Formula; Case; Method; Remark; Initial-state O 1s core-level shift (CLS) from the mean O binding energy in the defect-free film [eV]; Initial-state O 1s core-level binding energy shift relative to the same atom in the defect-free structure [eV]
amorphous InGaZnO₄; "O atom (bonded to 2 In, 1 Ga and 1 Zn; 2.58 Å from the defect) at an O vacancy (charge +2; the missing O was bonded to 2 Ga and 1 Zn; nearest metals Ga at 2.1 Å, Zn at 2.2 Å, Ga at 2.6 Å, Zn at 3.0 Å and In at 3.2 Å)"; r2SCAN meta-GGA; "not checked against measurements; a learned potential made the glass; without the cell's charged background, about 0.2 eV higher per unit of positive charge; with the core hole its sign may differ"; 0.47; 0.17